First-principles data

At the transition-state theory on optB88-vdW//r2SCAN+rVV10 level, tetrakis(dimethylamido)hafnium adsorbed on a full inhibitor layer of butyltrihydroxysilane (bound by Si(nBu)(OH)3 + OH* → SiC4H11O3* + H2O; 4.2 per nm²), less one molecule per cell, on a-HfO2 with a surface OH coverage of 6.7 per nm² (1.19 nm² cell) (remark: not checked against measurements; one patch of a glass that a learned potential made; the reference layer relaxed to a lower form; with estimated vibrations) shows an Arrhenius activation energy for molecular desorption (250 °C) of 1.12 eV, a common logarithm of k_des in s⁻¹ for the molecularly adsorbed species leaving intact at 150 °C of 5.7, a common logarithm of k_des in s⁻¹ for the molecularly adsorbed species leaving intact at 250 °C of 8.3 and a common logarithm of k_des in s⁻¹ for the molecularly adsorbed species leaving intact at 350 °C of 10.0.